With BEEF-vdW, we obtain for W2CrTe4Se2 (space group P3m1) (spins ferromagnetic) a density of states within about 0.4 eV of the Fermi level of 0.375 states/eV per atom, a spin polarisation near the Fermi level of 40.15 % and a largest spin moment on one atom of 2.484 μB.